Calculated properties

RPBE ΔSCF on r2SCAN+rVV10 geometries predicts that a surface Mo atom (bonded to 10 Mo, and to P and Cl of the adsorbate; 0.1 Å above the adsorbate-free surface's top heavy atom) beside reacted PCl3 (split into P (on Mo) and 3 × Cl (on Mo)) on bare Mo(110) (coverage 0.89 per nm²) (remark: its lab check passed, but had no case like this; other products may be lower) has a core-level Mo 3d5/2 binding energy (from the Fermi level, calibrated to one measured line) of 227.83 eV and a core-level Mo 3d5/2 binding-energy shift (relative to the substrate's own line) of -0.06 eV.